Calculated properties

Calculations on P replacing Se (next to 1 Nb and 2 Ti) in a sheet of Nb2TiSe6 (1 in every 18 substituted) with PET-MAD-S 1.6 (machine-learned potential) yield a ΔE_sub of 1.21 eV.

Calculations on Na replacing Ni in Ni2SiO4 (space group #227) (1 in every 16 substituted) with r2SCAN+rVV10 yield a ΔE_sub of -0.15 eV.

With r2SCAN+SOC, we obtain for Cd replacing Sn (site 5 of 5) in Zr4NbNi5Sn5 (space group #160) (1 in every 15 substituted) (remark: doubtful: it includes the strain energy of another functional's geometry) a ΔE_sub of 1.45 eV.

Calculations on I replacing Te in Fr2ZnTe2 (space group #15) (1 in every 12 substituted) with N12 (remark: doubtful) yield a ΔE_sub of 0.51 eV.

Calculations on Si replacing Ga (site 3 of 4) in ordered Ga0.875Al0.125Sb (space group #38) (1 in every 14 substituted) with r2SCAN+SOC (remark: doubtful: it includes the strain energy of another functional's geometry) yield a ΔE_sub of 1.34 eV.

With PBEsol+D3(BJ), we obtain for K substituting for Sr in Sr2H3NO6 (space group P-62m) (1 in 4) (remark: doubtful: it includes the strain energy of another functional's geometry) a ΔE_sub of 5.31 eV.

Calculations on vanadium replacing Zr (site 1 of 2) in ordered ZrIn0.5Al0.5 (space group #119) (1 in every 18 substituted) with TM (remark: doubtful: it includes the strain energy of another functional's geometry) yield a ΔE_sub of 1.19 eV.

With MACE-MPA-0 (machine-learned potential), we obtain for Cd replacing In (next to 2 As and 2 P) in In3Ga2P4As (space group #119) (1 in every 9 substituted) a ΔE_sub of 0.19 eV.

With WC, we obtain for Si replacing Al in Ga3AlPAs3 (space group #25) (1 in every 4 substituted) (remark: doubtful: it includes the strain energy of another functional's geometry) a ΔE_sub of 1.74 eV.

Calculations on W substituting for Zr in Zr2RhPt3Si4 (space group P-4m2) (1 in 8) with HSE06 (remark: doubtful: it includes the strain energy of another functional's geometry) yield a ΔE_sub of 4.49 eV.

With PBEsol, we obtain for S replacing P in YFe2GeP (space group #107) (1 in every 5 substituted) a ΔE_sub of 0.30 eV.

With PBEsol, we obtain for Zn replacing Cu in SrCu2O2 (space group #141) (1 in every 12 substituted) a ΔE_sub of 0.59 eV.

With optB88-vdW, we obtain for Sc replacing Mg (site 3 of 3) in Mg5P8 (space group #12) (1 in every 10 substituted) (remark: doubtful: it includes the strain energy of another functional's geometry) a ΔE_sub of -1.01 eV.

Calculations on Ru replacing Ge in half-Heusler TiPtGe (1 in every 8 substituted) with r2SCAN+rVV10 (remark: doubtful: it includes the strain energy of another functional's geometry) yield a ΔE_sub of 3.98 eV.

Calculations on I substituting for Se (site 3 of 3) in NbMo3S2Se6 (space group P-6m2) (1 in 18) with PET-MAD-S 1.6 (machine-learned potential) (remark: doubtful: it includes the strain energy of another functional's geometry) yield a ΔE_sub of 1.36 eV.

Calculations on Hf substituting for Y (14-fold site) in MgY4Rh5 (space group P4/mmm) (1 in 16) with HSE06 yield a ΔE_sub of -0.26 eV.

Calculations on Lu replacing Hf in HfVS4 (space group #164) (1 in every 6 substituted) with r2SCAN (remark: doubtful: it includes the strain energy of another functional's geometry) yield a ΔE_sub of 0.82 eV.

Calculations on Pb replacing Mn in G-phase MnAl12 (1 in every 4 substituted) with r2SCAN yield a ΔE_sub of 4.83 eV.

Calculations on As replacing P in Nb4CoP (space group #124) (1 in every 4 substituted) with r2SCAN yield a ΔE_sub of 0.91 eV.

Calculations on Cs replacing Rb in RbKPtTe2 (space group #44) (1 in every 8 substituted) with HSE06 yield a ΔE_sub of 0.03 eV.

Calculations on Bi replacing W in Nb4WC2N3 (space group #187) (1 in every 4 substituted) with SCAN+rVV10 (remark: doubtful: it includes the strain energy of another functional's geometry) yield a ΔE_sub of 6.61 eV.

Calculations on N replacing P in In3Al3PAs5 (space group #1) (1 in every 4 substituted) with HSE06 (remark: doubtful: it includes the strain energy of another functional's geometry) yield a ΔE_sub of 1.19 eV.

Calculations on vanadium replacing Nb in Nb2In (space group #139) (1 in every 18 substituted) with PBEsol yield a ΔE_sub of 0.25 eV.

Calculations on Mo replacing In (site 2 of 2) in epsilon-InSe (1 in every 16 substituted) with rVV10 yield a ΔE_sub of 2.60 eV.